First-principles data

Y2RuIrGa4 [Amm2] | r2SCAN | magnitude of the Ir quadrupole coupling constant 291 MHz | highest nuclear quadrupole resonance frequency of iridium 167 MHz
Fr2AgAuCl6 [I4/mmm] | r2SCAN+rVV10 | magnitude of the Au quadrupole coupling constant 52.3 MHz | highest nuclear quadrupole resonance frequency of gold 26.2 MHz
Ca2IrC2 [P-3m1] | r2SCAN | magnitude of the Ir quadrupole coupling constant 1321 MHz | highest nuclear quadrupole resonance frequency of iridium 660 MHz | EFG Vzz (C) -4.19 ×10²¹ V/m²
Sc4MgIr2Cu [R-3m] | r2SCAN | magnitude of the Ir quadrupole coupling constant 27.6 MHz | highest nuclear quadrupole resonance frequency of iridium 13.8 MHz
Y3CuAu2Cd2In [Amm2] | r2SCAN | magnitude of the Au quadrupole coupling constant 276 MHz | highest nuclear quadrupole resonance frequency of gold 138 MHz
BaLa2Ru [R-3m] | r2SCAN | magnitude of the La quadrupole coupling constant 18.8 MHz | highest nuclear quadrupole resonance frequency of lanthanum 4.03 MHz | EFG Vzz (Ru) -3.85 ×10²¹ V/m² | magnitude of the Ru quadrupole coupling constant 42.8 MHz | highest nuclear quadrupole resonance frequency of ruthenium 12.8 MHz
KHgAlF6 [P-31c] | r2SCAN | magnitude of the Hg quadrupole coupling constant 165 MHz | highest nuclear quadrupole resonance frequency of mercury 82.6 MHz
CaIr2Zn2B [P4/mmm] | r2SCAN | magnitude of the Ir quadrupole coupling constant 479 MHz | highest nuclear quadrupole resonance frequency of iridium 256 MHz
Ca2Au2Al [C2/c] | r2SCAN | magnitude of the Au quadrupole coupling constant 354 MHz | highest nuclear quadrupole resonance frequency of gold 177 MHz
BiU2O2 [I4/mmm] | r2SCAN | magnitude of the O quadrupole coupling constant 0.174 MHz | highest nuclear quadrupole resonance frequency of oxygen 0.047 MHz
VIrPtZn [P4mm] | r2SCAN | magnitude of the Ir quadrupole coupling constant 358 MHz | highest nuclear quadrupole resonance frequency of iridium 179 MHz | EFG Vzz (Pt) 12.4 ×10²¹ V/m² | Pt quadrupolar asymmetry parameter ηQ 0.00
SrIr2Zn [R-3m] | r2SCAN | magnitude of the Ir quadrupole coupling constant 247 MHz | highest nuclear quadrupole resonance frequency of iridium 123 MHz